Computed values

1. As3 Bi2 Br3 In2, two-dimensional structure: rVV10 (remark: without LO-TO splitting) top zone-centre optical mode 211 cm-1
2. monoclinic Pb1 Ru2 Si1 (P2₁, No. 4): MACE-MPA-0 (machine-learned potential) (remark: without LO-TO splitting) top zone-centre optical mode 375 cm-1
3. monoclinic S3 Sb2 (C2/m, No. 12): r²SCAN+D3(BJ) (remark: without LO-TO splitting) top zone-centre optical mode 342 cm-1
4. InBaH3 (Pm-3m), on the lattice of LiBaH3: GGA-PBEsol (remark: without LO-TO splitting) top zone-centre optical mode 953 cm-1
5. tetragonal Nb1 O4 Sc1 (I-4m2, No. 119): MACE-MPA-0 (machine-learned potential) (remark: without LO-TO splitting) top zone-centre optical mode 586 cm-1
6. rhombohedral Al2 Ca1 O6 Zr1 (R32, No. 155): MACE-MPA-0+D3(BJ) (machine-learned potential) (remark: without LO-TO splitting) top zone-centre optical mode 792 cm-1
7. trigonal Ge2 Te5 V2 (P-3m1, No. 164): rVV10 (remark: without LO-TO splitting) top zone-centre optical mode 177 cm-1
8. cubic O3 Si1 Sn1 (Pm-3m, No. 221): GGA-PBEsol (remark: without LO-TO splitting) top zone-centre optical mode 593 cm-1
9. hexagonal Cu1 Ta1 (P-6m2, No. 187): EAM (force field) (remark: without LO-TO splitting) top zone-centre optical mode 238 cm-1
10. rhombohedral Br1 Sb1 Zn2 (R-3m, No. 166): GGA-PBE (remark: without LO-TO splitting) top zone-centre optical mode 164 cm-1
11. cubic Ca2 Mo1 O6 Ti1 (Fm-3m, No. 225): SevenNet-l3i5 (machine-learned potential) (remark: without LO-TO splitting) top zone-centre optical mode 814 cm-1
12. trigonal Ge3 Si1 (P3m1, No. 156): PET-MAD-S 1.6 (machine-learned potential) (remark: without LO-TO splitting) top zone-centre optical mode 398 cm-1
13. Mo1 S4 W1, two-dimensional structure: Stillinger-Weber (force field) (remark: without LO-TO splitting) top zone-centre optical mode 498 cm-1
14. Ga3Al2N2Sb3 (Cm): PET-OMat-S (machine-learned potential) (remark: without LO-TO splitting) top zone-centre optical mode 621 cm-1
15. tetragonal Ge1 Si14 Sn1 (P-42m, No. 111): GFN1-xTB (tight binding) (remark: without LO-TO splitting) top zone-centre optical mode 461 cm-1
16. L21 YAu₂In: AM05 (remark: without LO-TO splitting) top zone-centre optical mode 157 cm-1